BiAl2La8Ba2O3Te [Cmmm] was studied in r2SCAN+rVV10, where its net magnetic moment μ equals 0.00 Bohr magnetons per atom. Within r2SCAN+rVV10, TiVO4 [P21/m] (remark: the magnetic order is undecided) is found to have a net magnetic moment μ of 0.17 Bohr magnetons per atom. Within r2SCAN+rVV10, OsRuTe4 [P2_1/c] is found to have a net magnetic moment μ of 0.00 Bohr magnetons per atom. Within DFT (PBEsol), Ga3Co2Li2 [I4/mmm] is found to have a net magnetic moment μ of 0.00 Bohr magnetons per atom. Sr3NaSiS3 [Pban] was studied in r2SCAN meta-GGA, where its net magnetic moment μ equals 0.00 Bohr magnetons per atom. Within LAK, Si3P4 [Pmn2_1] is found to have a net magnetic moment μ of 0.00 Bohr magnetons per atom. Er3Zn4Si4 [C2/m] was studied in r2SCAN meta-GGA (remark: 4f moments left out), where its net magnetic moment μ equals 0.00 Bohr magnetons per atom. Within r2SCAN+rVV10, ScOF (scandium oxide fluoride) [R-3m] is found to have a net magnetic moment μ of 0.00 Bohr magnetons per atom. Within r2SCAN meta-GGA, Ti7Pt8InSi8 [F-43m] is found to have a net magnetic moment μ of 0.00 Bohr magnetons per atom. Within HSE06 hybrid DFT, MnGaO3 [P-1] is found to have a net magnetic moment μ of 0.00 Bohr magnetons per atom. Within r2SCAN meta-GGA, HoCoGa5 [P4/mmm] (remark: 4f moments left out) is found to have a net magnetic moment μ of 0.00 Bohr magnetons per atom. Hg10MgEuSe4S8 [P1] was studied in r2SCAN+rVV10 (remark: the magnetic order is undecided), where its net magnetic moment μ equals 0.28 Bohr magnetons per atom. Within r2SCAN+D4, SbAsOSeS [P2_1] is found to have a net magnetic moment μ of 0.00 Bohr magnetons per atom. Within r2SCAN meta-GGA, GaZr4P2Te4 [Pmma] is found to have a net magnetic moment μ of 0.00 Bohr magnetons per atom. Within r2SCAN+rVV10, Tl4HfSe4 [P-1] is found to have a net magnetic moment μ of 0.00 Bohr magnetons per atom. Within r2SCAN meta-GGA, HgAuPd6 [C2/m] is found to have a net magnetic moment μ of 0.00 Bohr magnetons per atom. Within r2SCAN meta-GGA, Hf2NiAl3 [R-3m] is found to have a net magnetic moment μ of 0.00 Bohr magnetons per atom. Al12Zr2HfC12 [P3m1] was studied in r2SCAN meta-GGA, where its net magnetic moment μ equals 0.00 Bohr magnetons per atom. Within r2SCAN meta-GGA, SnBaO2 [P2_1/c] is found to have a net magnetic moment μ of 0.00 Bohr magnetons per atom. Al4Li20H7F25 [Cm] was studied in r2SCAN meta-GGA, where its net magnetic moment μ equals 0.00 Bohr magnetons per atom. Within HSEsol, Sr4Li2KSi2Cl3 [R-3m] is found to have a net magnetic moment μ of 0.00 Bohr magnetons per atom. PtNi6O8 [Fm-3m] was studied in r2SCAN+U, where its net magnetic moment μ equals 0.00 Bohr magnetons per atom. Within r2SCAN meta-GGA, BiPdSb [P2_13] is found to have a net magnetic moment μ of 0.00 Bohr magnetons per atom. Within r2SCAN meta-GGA, Tc3V2Ti [P-3m1] is found to have a net magnetic moment μ of 0.00 Bohr magnetons per atom. Within r2SCAN+U+rVV10, Mo2Y2O7 [I4_1/a] is found to have a net magnetic moment μ of 0.36 Bohr magnetons per atom. Within r2SCAN meta-GGA, Ir7Rh3Ni2Ta4 [P-4m2] is found to have a net magnetic moment μ of 0.00 Bohr magnetons per atom. Pt8Ru [P-31m] was studied in r2SCAN meta-GGA, where its net magnetic moment μ equals 0.54 Bohr magnetons per atom. Th3NiPt2 [Cmcm] was studied in r2SCAN meta-GGA, where its net magnetic moment μ equals 0.00 Bohr magnetons per atom. Within r2SCAN meta-GGA, NiLaGe2 [Cmcm] is found to have a net magnetic moment μ of 0.00 Bohr magnetons per atom. Ag3Nb4S8 [P63mc] was studied in r2SCAN meta-GGA, where its net magnetic moment μ equals 0.00 Bohr magnetons per atom. Within r2SCAN meta-GGA, L12 CuPt3 is found to have a net magnetic moment μ of 0.00 Bohr magnetons per atom. In3Pt4Zr4Te [P-43m] was studied in r2SCAN meta-GGA, where its net magnetic moment μ equals 0.00 Bohr magnetons per atom.